formula & symmetry & case & functional & remark & result \\
\hline
tetragonal CaLaBi$_6$ & P4/mmm, tetragonal & neutral Bi vacancy (VBi) (next to 8 Bi and 4 La), 32-atom supercell & optPBE-vdW & - & electronic DOS in a window of about ±0.4 eV centered on the Fermi energy 0.603 states/eV per atom \\
YPdBC & P4/nmm & - & r2SCAN meta-GGA & - & electronic DOS in a window of about ±0.4 eV centered on the Fermi energy 0.201 states/eV per atom \\
orthorhombic PtSnTe & Pca2$_1$, orthorhombic & neutral antisite Pt on the Te sublattice (PtTe), 24-atom supercell & AM05 & - & electronic DOS in a window of about ±0.4 eV centered on the Fermi energy 0.215 states/eV per atom \\
triclinic TiNbMoAl$_2$ & P$\bar{1}$, triclinic & - & MS2 & - & electronic DOS in a window of about ±0.4 eV centered on the Fermi energy 0.715 states/eV per atom \\
monoclinic Hf$_4$SiC$_2$ & P2$_1$/m, monoclinic & neutral Si vacancy (VSi), 28-atom supercell & r2SCAN meta-GGA & - & electronic DOS in a window of about ±0.4 eV centered on the Fermi energy 0.432 states/eV per atom \\
tetragonal HfGaAl$_2$ & I4/mmm, tetragonal & - & HSE12s & - & electronic DOS in a window of about ±0.4 eV centered on the Fermi energy 0.252 states/eV per atom \\
tetragonal Sr$_2$Pd$_5$P$_2$ & P4/mmm, tetragonal & neutral Sr vacancy (VSr) (12-fold site), 36-atom supercell & r2SCAN meta-GGA & - & electronic DOS in a window of about ±0.4 eV centered on the Fermi energy 0.434 states/eV per atom \\
A15 Nb3Al & Pm-3n & Ga substituting for Al, 25% Ga & rVV10 & doubtful: the cells may differ in a second way, such as a distortion that only some of them made, so their differences needn't come from the stated change & electronic DOS in a window of about ±0.4 eV centered on the Fermi energy 1.270 states/eV per atom \\
tetragonal SrLaRh$_2$N$_2$ & P$\bar{4}$m2, tetragonal & - & HSE12s & - & electronic DOS in a window of about ±0.4 eV centered on the Fermi energy 0.302 states/eV per atom \\
rhombohedral Ba$_2$Mg$_3$Al & R$\bar{3}$m, rhombohedral & neutral Al vacancy (VAl), 24-atom supercell & HSE06 hybrid DFT & - & electronic DOS in a window of about ±0.4 eV centered on the Fermi energy 0.688 states/eV per atom \\
tetragonal Pd$_2$AgSe$_4$ & I4$_1$/amd, tetragonal & Cu atom occupying an Ag lattice site (CuAg), 1 of 4 replaced & rev-vdW-DF2 & - & electronic DOS in a window of about ±0.4 eV centered on the Fermi energy 0.477 states/eV per atom \\
Sc4GaC2Bi & P-6m2 & neutral Bi vacancy, 32-atom cell & DFT (PBEsol) & - & electronic DOS in a window of about ±0.4 eV centered on the Fermi energy 0.487 states/eV per atom \\
Pb2ZrNbO6 & R3m & - & optB88-vdW & - & electronic DOS in a window of about ±0.4 eV centered on the Fermi energy 0.365 states/eV per atom \\
PtAg4 & R-3m & - & r2SCAN meta-GGA & - & electronic DOS in a window of about ±0.4 eV centered on the Fermi energy 0.315 states/eV per atom \\
hexagonal BaIr & P6$_3$/mmc, hexagonal & Pd atom occupying an Ir lattice site (PdIr) (site 1 of 2), 1 of 16 replaced & HSE06 hybrid DFT & doubtful: the cells may differ in a second way, such as a distortion that only some of them made, so their differences needn't come from the stated change & electronic DOS in a window of about ±0.4 eV centered on the Fermi energy 0.709 states/eV per atom \\
cubic Nb$_6$PtAl & Pm$\bar{3}$, cubic & Si atom occupying an Al lattice site (SiAl), 1 of 4 replaced & DFT (PBEsol) & - & electronic DOS in a window of about ±0.4 eV centered on the Fermi energy 1.135 states/eV per atom \\
orthorhombic TiBi$_2$ & Fddd, orthorhombic & - & r2SCAN meta-GGA & - & electronic DOS in a window of about ±0.4 eV centered on the Fermi energy 0.529 states/eV per atom \\
trigonal Al$_5$BN$_3$As$_3$ & P3m1, trigonal & - & AM05 & - & electronic DOS in a window of about ±0.4 eV centered on the Fermi energy 0.113 states/eV per atom \\
tetragonal Fe$_8$Co$_7$Ni & I4/mmm, tetragonal & - & DFT (PBEsol) & - & electronic DOS in a window of about ±0.4 eV centered on the Fermi energy 0.931 states/eV per atom; spin polarization near the Fermi level -65.93 %; largest local spin magnetic moment μ$_{spin}$ 2.734 μB \\
tetragonal MgPd$_9$Cu$_2$ & P4/mmm, tetragonal & Zn atom occupying a Cu lattice site (ZnCu), 1 of 8 replaced & DFT (PBEsol) & - & electronic DOS in a window of about ±0.4 eV centered on the Fermi energy 0.878 states/eV per atom \\
orthorhombic Nb$_2$WRh$_3$Al$_6$ & Cmmm, orthorhombic & - & WC & - & electronic DOS in a window of about ±0.4 eV centered on the Fermi energy 0.459 states/eV per atom \\
WMoIr3Co3 & P-6m2 & Pd incorporated on the Co sublattice, 1 out of 9 & BEEF-vdW & - & electronic DOS in a window of about ±0.4 eV centered on the Fermi energy 0.754 states/eV per atom; spin polarization near the Fermi level -1.74 %; total spin moment m$_s$ of the cell 6.923 μB; largest local spin magnetic moment μ$_{spin}$ 1.014 μB \\
MoRu3Si2 & P4/mmm & Pt substituting for Ru (13-fold site), 1 in 12 & HSE06 hybrid DFT & - & electronic DOS in a window of about ±0.4 eV centered on the Fermi energy 0.244 states/eV per atom \\
hexagonal Sc$_6$CuTe$_2$ & P$\bar{6}$2m, hexagonal & S atom occupying a Te lattice site (STe), 1 of 6 replaced & DFT-LDA & - & electronic DOS in a window of about ±0.4 eV centered on the Fermi energy 1.172 states/eV per atom \\